DFT results

tetragonal AlCoIrTa [P4mm], V(Al)× center, 32-atom simulation cell by DFT-PBEsol -> D(E) averaged from about 0.4 eV below to about 0.4 eV above EF 0.723 states/eV per atom
cubic Pt7Sc [Fm-3m], Sc(Pt)× center (next to 12 Pt), 32-atom simulation cell by DFT (LDA) -> D(E) averaged from about 0.4 eV below to about 0.4 eV above EF 0.953 states/eV per atom
tetragonal Al3V2 [P4/m], In(Al) center (next to 6 Al and 6 V), site fraction 1/18 by DFT (r2SCAN) -> unit-cell parameter a 6.059 angstrom, lattice constant c 3.942 angstrom, average distance from the impurity site to the 12 nearest atoms 2.800 angstrom, ΔV_atom/V_atom 1.553 %
orthorhombic AlLa3Mg [Cmcm], (001)-oriented surface, slab thickness = 10.9 Å by TM -> D(E) averaged from about 0.2 eV below to about 0.2 eV above EF 1.058 states/eV per atom
orthorhombic Ga2BN2As [Imm2] by SevenNet-0 (machine-learned potential) -> Voigt–Reuss–Hill shear modulus 23.02 GPa, isotropic Young's modulus in the Voigt–Reuss–Hill (VRH) scheme 64.33 GPa, VRH Poisson's ratio 0.397, polycrystalline longitudinal elastic wave velocity vl 4.954 km s⁻¹, vt (polycrystal) 2.047 km s⁻¹, ΘD (elastic) 295.1 K
orthorhombic AuScY2 [Imm2], (010)-oriented surface, slab thickness = 5.1 Å by MS-B86bl -> D(E) averaged from about 0.2 eV below to about 0.2 eV above EF 1.944 states/eV per atom
hexagonal NiPdCo2 [P-6m2], Ni(Pd)× center, 36-atom simulation cell by DFT (r2SCAN) -> average outward displacement of the defect's nearest neighbors -0.036 angstrom, largest displacement of a host atom 0.045 angstrom
orthorhombic PdCuIr2 [F222] by hybrid DFT (HSE06) -> cell volume per atom 13.6 Å³/atom
hexagonal AlAuTi [P6_3/mmc], (11-20)-oriented surface, slab thickness = 6.6 Å by r2SCAN+D3(BJ)+SOC (remark: doubtful: it includes the strain energy of another functional's geometry) -> surface formation energy 2.10 J/m2
tetragonal ThP2S6 [P4_2/m], (100)-oriented surface, slab thickness = 13.9 Å by DFT-PBEsol -> calculated bandgap energy 0.00 eV
monoclinic MoCaSr2O6 [P2_1/c], Ag(Ca) center, site fraction 1/4 by DFT (r2SCAN) -> net spin magnetic moment per cell 1 μ_B, largest single-site spin moment (m_max) 0.441 μ_B
A15 AlV3 by r2SCAN+rVV10 -> D(E) averaged from about 0.4 eV below to about 0.4 eV above EF 1.211 states/eV per atom, spin polarisation near the Fermi level -12.81 %, largest single-site spin moment (m_max) 0.441 μ_B
alpha-HfSb2, (010)-oriented surface, slab thickness = 3.7 Å by DFT (r2SCAN) (remark: doubtful) -> D(E) averaged from about 0.2 eV below to about 0.2 eV above EF 0.808 states/eV per atom
tetragonal Ga3NbTi4 [I4/mmm], Al(Ga) center (14-fold site), site fraction 1/12 by DFT-PBEsol -> ΔE_sub 0.31 eV
hexagonal V5BGe3 [P6_3/mcm], Al(B) center, site fraction 1/4 by DFT (LDA) -> D(E) averaged from about 0.4 eV below to about 0.4 eV above EF 0.770 states/eV per atom
tetragonal CuAgY [I4mm], Ca(Y) center, site fraction 1/9 by DFT-PBEsol -> ΔE_sub 0.51 eV